| Compound | Symmetry | Method | Plasma frequency along a [eV] | Plasma frequency along b [eV] | Plasma frequency along c [eV] | Highest plasma frequency of any direction [eV] |
|---|---|---|---|---|---|---|
| CdHgAg | I4mm | r²SCAN+rVV10 | 8.36 | 8.36 | 7.97 | 8.36 |
| SnNaS2 | Fd-3m | r²SCAN+rVV10 | 2.94 | 2.94 | 2.94 | 2.94 |
| CdIn | P63/mmc | r²SCAN+rVV10 | 7.86 | 7.86 | 7.42 | 7.86 |
| Sn2Au3Sb | P63/mmc | r²SCAN+rVV10 | 7.11 | 7.11 | 6.60 | 7.11 |
| GeCl3 | R-3c | r²SCAN+rVV10 | 2.22 | 2.22 | 2.53 | 2.53 |
| Y3Se4 | Cmmm | r²SCAN+rVV10 | 3.16 | 3.82 | 3.91 | 3.91 |
| InSn3 | Pm-3m | r²SCAN+rVV10 | 9.94 | 9.94 | 9.94 | 9.94 |
| Bi2Th | P4/nmm | r²SCAN+rVV10 | 4.92 | 4.92 | 3.00 | 4.92 |
| HgBS | R-3m | r²SCAN+rVV10 | 4.38 | 4.38 | 0.96 | 4.38 |
| Li3SrTa4O12 | Im-3 | r²SCAN+rVV10 | 2.74 | 2.74 | 2.74 | 2.74 |
| Sn5Te4I | I4/m | r²SCAN+rVV10 | 3.42 | 3.42 | 3.32 | 3.42 |
| PtBa4 | R-3m | r²SCAN+rVV10 | 0.89 | 0.89 | 0.78 | 0.89 |